DFT results

With r2SCAN meta-GGA, we obtain for Lu2AsTe (R-3m) an enthalpy of formation of -1.58 eV per atom.
With r2SCAN meta-GGA, we obtain for RbK2LaI6 (R3) a lowest zone-center optical phonon frequency (negative if imaginary) of 24.63 cm-1, an average high-frequency dielectric constant of 2.893, a n_avg (long-wavelength limit, mean over directions) of 1.701 and a birefringence (ne − no) of 0.006.